Q: What does DFT (r2SCAN) give for ScAl$_6$N$_7$ (P6$_3$)?
A: The largest coupling of a longitudinal thickness vibration is 10.3 %, the largest longitudinal piezoelectric strain coefficient is 8.3 pC/N, the largest longitudinal piezoelectric stress coefficient is 1.85 C/m², the largest transverse coefficient e31,f of a clamped film is 1.36 C/m², the largest longitudinal piezoelectric voltage coefficient is 72.5 mV m/N and the largest harvesting figure e31,f²/ε is 17.6 GPa.

Task: estimate the DFT (r2SCAN) result for LiAl$_4$O$_5$(OH)$_3$ (Pm).
Answer: largest coupling of a longitudinal thickness vibration 6.4 %, largest longitudinal piezoelectric strain coefficient 4.7 pC/N, largest longitudinal piezoelectric stress coefficient 1.21 C/m², largest transverse coefficient e31,f of a clamped film 0.50 C/m², largest longitudinal piezoelectric voltage coefficient 58.5 mV m/N and largest harvesting figure e31,f²/ε 3.1 GPa

Q: What does DFT (r2SCAN) give for Al$_2$Ti$_3$Si$_2$O$_{13}$ (P312)?
A: The largest coupling of a longitudinal thickness vibration is 0.0 %, the largest longitudinal piezoelectric strain coefficient is 0.5 pC/N, the largest longitudinal piezoelectric stress coefficient is 0.11 C/m², the largest transverse coefficient e31,f of a clamped film is 0.17 C/m², the largest longitudinal piezoelectric voltage coefficient is 1.7 mV m/N and the largest harvesting figure e31,f²/ε is 0.1 GPa.

Task: estimate the DFT (r2SCAN) result for NaCaMgAlS4 (Pc) (remark: relaxed again to a b axis 15% shorter than its try's).
Answer: largest coupling of a longitudinal thickness vibration 24.4 %, largest longitudinal piezoelectric strain coefficient 33.4 pC/N, largest longitudinal piezoelectric stress coefficient 1.20 C/m², largest transverse coefficient e31,f of a clamped film 1.19 C/m², largest longitudinal piezoelectric voltage coefficient 246.9 mV m/N and largest harvesting figure e31,f²/ε 11.5 GPa

Q: What does DFT (r2SCAN) give for LiYMgWN4 (Pc)?
A: The largest coupling of a longitudinal thickness vibration is 37.8 %, the largest longitudinal piezoelectric stress coefficient is 2.26 C/m², the largest transverse coefficient e31,f of a clamped film is 6.38 C/m², the largest longitudinal piezoelectric voltage coefficient is 415.2 mV m/N, the largest harvesting figure e31,f²/ε is 91.0 GPa and the largest coupling of a shear thickness vibration is 78.2 %.

Task: estimate the DFT (r2SCAN) result for ordered Sc$_{0.5}$Al$_{0.5}$N (Pna2$_1$).
Answer: largest coupling of a longitudinal thickness vibration 29.3 %, largest longitudinal piezoelectric strain coefficient 47.4 pC/N, largest longitudinal piezoelectric stress coefficient 3.03 C/m², largest transverse coefficient e31,f of a clamped film 3.58 C/m², largest longitudinal piezoelectric voltage coefficient 154.0 mV m/N and largest harvesting figure e31,f²/ε 66.1 GPa